Computed values

At the rev-vdW-DF2//r2SCAN+rVV10 level, the ligand transfer F* + CCl4 → Cl* + CFCl3, which hands Cl to a top Si atom (originally bonded to 3 O and 1 F) on amorphous SiO2 with 4.1 F per nm² (1.45 nm² cell) (remark: not checked against measurements; one patch of a glass that a learned potential made; the surface is metastable, as it has a lower form) shows an E_ads before reaction (negative = bound) of -0.42 eV, a reaction energy from the separated reactants to the separated products of 0.36 eV, an energy change from the separated reactants to the products as adsorbed, desorption not included of 0.31 eV and an E_des of the gaseous product of 0.04 eV.